Calculated properties

Formula	Space group	System	Method	Remark	Result
GeIrZn2(0001) slab	P63/mmc, #194	d_slab = 12.3 Å	r2SCAN+rVV10	-	density of states within about 0.2 eV of the Fermi level 0.195 states/eV per atom
Ti2Ge	P4/nmm	-	HSEsol	-	density of states within about 0.2 eV of the Fermi level 0.648 states/eV per atom
Au4BiPd4	-	film, in (100) orientation,, thickness: approx. 9 Å, indexing: ordered cell, substitution: Li for outermost Au	DFT-r2SCAN	-	density of states within about 0.2 eV of the Fermi level 0.452 states/eV per atom
Ag5Al	-	(10-10) film, about 9 Å thick ({11-20} on the underlying hexagonal axes), with Cu for the outermost Ag	vdW-DF-C09	doubtful	density of states within about 0.2 eV of the Fermi level 0.366 states/eV per atom
VCu2	P6/mmm	-	WC	-	density of states within about 0.2 eV of the Fermi level 0.408 states/eV per atom; mean Fermi velocity 3.639 10⁵ m/s
Mo2Ti2V	-	film, in (0001) orientation,, thickness t ≈ 14 Å (ordered-cell indices)	WC	-	density of states within about 0.2 eV of the Fermi level 1.233 states/eV per atom
NiRh4Zn	-	film, in (100) orientation,, thickness: approx. 13 Å, indexing: ordered cell, substitution: Pt for outermost Ni	HSE12s	-	density of states within about 0.2 eV of the Fermi level 0.694 states/eV per atom
AgBiMg(110) slab	F-43m, #216	d_slab = 7.0 Å	DFT-r2SCAN	doubtful	density of states within about 0.2 eV of the Fermi level 0.172 states/eV per atom
HfIn6Ti5(001) slab	Immm, #71	d_slab = 12.6 Å	optB88-vdW	-	density of states within about 0.2 eV of the Fermi level 1.014 states/eV per atom
TiV2(110) slab	I4/mmm, #139	d_slab = 4.3 Å	DFT-r2SCAN	-	density of states within about 0.2 eV of the Fermi level 1.779 states/eV per atom
SrMgAu2Ga2	P-3m1	(10-10) surface, 7.7 Å film	DFT-HSE06	doubtful	density of states within about 0.2 eV of the Fermi level 0.467 states/eV per atom
Mn2TaTi3	-	film, in (101) orientation,, thickness: approx. 11 Å, indexing: ordered cell, substitution: Cr for outermost Mn	DFT-r2SCAN	-	density of states within about 0.2 eV of the Fermi level 0.759 states/eV per atom; spin polarisation near the Fermi level -6.73 %; largest spin moment on one atom 3.735 μB
Hf2Nb2Zn(101) slab	I4/mmm, #139	d_slab = 9.8 Å	DFT-r2SCAN	-	density of states within about 0.2 eV of the Fermi level 1.200 states/eV per atom
RuPtP	-	(110) film, about 8 Å thick	DFT (LDA)	-	density of states within about 0.2 eV of the Fermi level 0.555 states/eV per atom
La4ScY4(101) slab	I4/mmm, #139	d_slab = 9.1 Å	vdW-DF	-	density of states within about 0.2 eV of the Fermi level 2.195 states/eV per atom
Ca4Pt3(10-11) slab	R-3m, #166	d_slab = 4.1 Å	DFT-PBEsol	-	density of states within about 0.2 eV of the Fermi level 0.244 states/eV per atom